Simulation summary

The reaction Si-H* + MoCl5 → Si-Cl* + MoHCl4 at a full inhibitor layer of butylphosphonic acid (bound by BuPO3H2 + H* → PC4H10O3* + H2; 5.1 per nm²) on Si(100)-(2×1), with one H on each dimer atom (1.18 nm² cell, gas at 10 Pa) was studied in transition-state theory on HSE06-D3(BJ)//r2SCAN+rVV10 (remark: not checked against measurements; a surface atom is drawn up, over an unknown barrier; from a constrained structure, not a true saddle; its electronic state is in doubt; other bonds change too; with estimated vibrations), where its log10 of the rate constant of the reaction from the adsorbed state in s⁻¹ (400 °C) equals -8.5.

Within r²SCAN, a vacant O site near the interface of the HfO2/SiO2 stack on the (110) face of Si (1.6 Å into the amorphous SiO2 from interface 2, the first interface of SiO2 with HfO2, at a site bonded to 2 Si, Fermi level at the VBM of Si, against O2 molecules) (remark: one site in one model; not checked against measurements) is found to have a formation energy (charge 0) of 5.04 eV.

solid V(acac)2O (molecular crystal, SG P-1, 2 f.u./primitive cell) was studied in r2SCAN+rVV10//rev-vdW-DF2 (remark: the same calculation in rev-vdW-DF2 missed its lab check on differences between like compounds; melting and decomposition are ignored), where its log10 of the vapor pressure in Pa (25 °C) equals -7.9, its log10 of the vapor pressure in Pa (125 °C) equals -1.4, its log10 of the vapor pressure in Pa (175 °C) equals 0.7, its log10 of the vapor pressure in Pa (225 °C) equals 2.4 and its sublimation temperature at a vapor pressure of 1 Torr equals 488 K.

Within r2SCAN+rVV10, the band of the skeletal bend at C bonded to As and three C (mixed with the bend of AsH bonded to Al and C; bend of AsH bonded to three Al; the 2nd highest in wavenumber of 3 such; one mode per cell) at the reacting site after the step AsH2C(CH3)3(g) → AsHC(CH3)3* + H* (at two bonded surface atoms (bare Al and bare As)) on clean AlAs(110) (1.4 nm² cell) (remark: not checked against measurements; the product may have lower forms) is found to have an infrared intensity (per cell, field normal to the surface) of 0.0 km/mol.

Si substituting for Ni at the coincidence interface of NiAl(110) with two sheets of graphene (one solute atom per 1.04 nm², matched at 9:20 surface cells, rotated by 30°, graphene strained by 0.8% and -1.2%) was studied in RPBE+D4 (remark: not checked against measurements; an idealized interface, with no sites tried inside the graphene; a lower, rearranged form isn't counted), where its segregation energy from a substitutional site in bulk NiAl (negative if bound) (most stable site) equals -1.18 eV.

NiCl2* + SiCl3* -> NiCl* + SiCl4* on Ni/Si-terminated NiSi (111) was studied in harmonic transition-state theory on rev-vdW-DF2 (remark: this method missed its lab check on barriers; a lower minimum lies just before the saddle; further bonds break past the saddle), where its log10 of the forward rate constant in s⁻¹ (200 °C, per site at unit coverages) equals 4.7, its log10 of the forward rate constant in s⁻¹ (300 °C, per site at unit coverages) equals 6.2 and its log10 of the forward rate constant in s⁻¹ (400 °C, per site at unit coverages) equals 7.4.

the reaction Ni(CO)2(OH2)⁺(g) → Ni(CO)2⁺(g) + H2O(g) was studied in ωB97M-V//ωB97X-D3(BJ) (remark: not checked against measurements; unsure, as CCSD(T) disagrees; the double hybrid and the other functionals disagree), where its dissociation energy at 0 K equals 1.24 eV.

Substitutional Ru on the In site (Ru_In) in InP (+1 charge state, 1 × 10²⁰ defects per cm³, excluding phonon scattering by free carriers) was studied in HSE06 (partly with r2SCAN force constants) + T-matrix and Boltzmann transport (remark: the same calculation in r2SCAN missed its lab check on dopants that give free carriers; the defect's scattering is probably a little low; from a small supercell, whose images affect the defect strongly), where its mean phonon-defect scattering rate from the force-constant change alone (0.5 THz) equals 0.0070 ns⁻¹, its mean phonon-defect scattering rate from the force-constant change alone (1 THz) equals 0.25 ns⁻¹, its mean phonon-defect scattering rate from the force-constant change alone (1.5 THz) equals 5.0 ns⁻¹, its mean phonon-defect scattering rate from the force-constant change alone (2 THz) equals 30 ns⁻¹ and its mean phonon-defect scattering rate from the force-constant change alone (3 THz) equals 36 ns⁻¹.